DFT results

We ran DFT-r2SCAN on the (001) surface of Mg24Zn4Ni3SnO32 in I4/mmm and found that its electron work function is 3.50 eV.

We ran DFT-r2SCAN on the (40-3) monoclinic GaCo2Fe8 surface in C2/m and found that its electron work function is 4.82 eV.

We ran RPBE on the (1-11) triclinic Pd4Ge surface in P-1 and found that its electron work function is 4.74 eV.

When the (111) monoclinic Ru2MgLa2 surface in C2/c is calculated with DFT-r2SCAN, the electron work function is 2.62 eV.

When the (310) monoclinic PuSb3 surface in C2/m is calculated with DFT-r2SCAN, the electron work function is 4.18 eV.

We ran DFT-PBEsol on the (023) orthorhombic Hf4BN2 surface in Cmcm and found that its electron work function is 3.84 eV.

When the (001) tetragonal Al8Cr4Ho surface in I4/mmm is calculated with DFT-r2SCAN, the electron work function is 3.76 eV.

We ran DFT-r2SCAN on the (331) cubic Tc2ZrHf surface in Fm-3m and found that its electron work function is 4.03 eV.